optB86b-vdW run on Sc2Te3(11-20) (space group R-3, #148), 14.1 Å slab (remark: doubtful: it includes the strain energy of another functional's geometry) finished: γ_surf = 0.70 J/m^2
DFT (PBEsol) run on Ga6N3P2As (space group C222, #21), point defect Hg(Ga) (site 2 of 2), doped with 16.7% mercury finished: calculated ε(lowest unoccupied) − ε(highest occupied) = 0.000 eV